Simulation summary

compound  symmetry  functional  remark  hole mass (harmonic mean over directions) [m_e]
Se5S  P1  GLLB-SC  doubtful  0.445